{"formula": "triclinic GaV2O5", "sg": "P-1", "case": "(010) face, outermost layer 2 O, subsurface 2 O and GaVO2", "xc": "r2SCAN", "directionally averaged tensile surface stress [N/m]": 3.1}
{"formula": "orthorhombic Sc6InS4", "sg": "Cmcm", "case": "(130) face, outermost layer a half layer of In, subsurface Sc", "xc": "r2SCAN", "directionally averaged tensile surface stress [N/m]": 1.5}
{"formula": "Pd5As", "sg": "C2/m", "case": "(110) surface, ending in Pd over Pd, As, Pd, Pd and Pd", "xc": "r2SCAN", "directionally averaged tensile surface stress [N/m]": 2.0}
{"formula": "Ni2GeSi", "sg": "P21/m", "case": "(100) surface, ending in half a plane of Ni over Si", "xc": "r2SCAN", "directionally averaged tensile surface stress [N/m]": 2.2}